Calculated properties

[a device simulation on DFT inputs] Rb₇K₂Pt₂C₄I₅ (C2/m, no. 12), light: sun, lifetime: 1, gap: HSE06, bands: semilocal, hole mobility: 1 (remark: with an input set by hand): hole mobility μp in the solar cell = 1.0 cm² V⁻¹ s⁻¹